hexagonal lanthana (space group P-3m1), aluminum atom occupying a lanthanum lattice site, charge +1, spin 1/2, about Cs symmetry, nucleus: La with 7 O at 2.35 to 2.74 Å, 2.74 Å from the atom with the most spin, mean of 2 alike | HSE06 (remark: the isotropic part lacks core polarization) | smallest-magnitude principal value of the ¹³⁹La hyperfine tensor -13.5 MHz | lanthanum-139 principal hyperfine constant A_2 (second largest in magnitude) -14.6 MHz | lanthanum-139 principal hyperfine constant A_zz (largest in magnitude) -17.0 MHz